Computed values

rhombohedral Mg$_2$Be$_{17}$ (space group R$\bar{3}$m) by r2SCAN meta-GGA → net magnetic moment μ 0.0 μB per atom
orthorhombic Cs$_{10}$Ag$_5$MnTa$_4$Te$_{20}$ (space group Fddd) by r2SCAN+rVV10 (remark: the magnetic order is undecided) → net magnetic moment μ 0.1 μB per atom
Ti2Mo3N6 (space group P63/mcm) by r2SCAN meta-GGA (remark: the magnetic order is undecided) → net magnetic moment μ 0.1 μB per atom
trigonal LaGaTeO$_6$ (space group P$\bar{3}$1c) by r2SCAN meta-GGA → net magnetic moment μ 0.0 μB per atom
triclinic Sr$_8$Zn$_4$Ta$_3$SbO$_{20}$F$_4$ (space group P$\bar{1}$) by r2SCAN+rVV10 → net magnetic moment μ 0.0 μB per atom
Cs2PdSb2 (space group Cmcm) by r2SCAN+rVV10 → net magnetic moment μ 0.0 μB per atom
monoclinic HfW$_7$ (space group C2/m) by r2SCAN meta-GGA → net magnetic moment μ 0.0 μB per atom
hexagonal KSrSc$_2$Zn$_8$ (space group P6/mmm) by r2SCAN+rVV10 → net magnetic moment μ 0.0 μB per atom